## a single Ru adatom on Ir(110)
DFT (PBEsol) results
remark: functionals disagree on its spin
nearest Ir neighbor distance in the transition-state geometry of the most favorable hop: 2.38 Å
hTS of the easiest hop (zero at the clean surface's outermost atom): 1.23 Å
atoms-in-molecules (AIM) charge at the saddle point of the minimum-barrier hop: 0.22 e
magnitude of the adatom's Hirshfeld spin moment at the transition state of the lowest-barrier hop: 0.00 Bohr magnetons